First-principles data

When O on C's site at the Si core of the basal 90° Shockley partial in SiC (space group P63mc) (4H polytype, Burgers vector 1/3⟨1-100⟩, line along ⟨11-20⟩, glide plane (0001), core structure: glide set, with the single-period reconstruction, one defect per 12.3 Å of line) is calculated with DFT (r2SCAN) (remark: not checked against measurements), the Fermi level above the bulk VBM at which the defect at the core changes between charge states +2 and +1 is 0.82 eV, the Fermi level above the bulk VBM at which the defect at the core changes between charge states +1 and 0 is 1.28 eV, the (+2/+1) transition level above the bulk valence band maximum for the defect in bulk material is 1.70 eV and the (+1/0) transition level above the bulk valence band maximum for the defect in bulk material is 1.97 eV.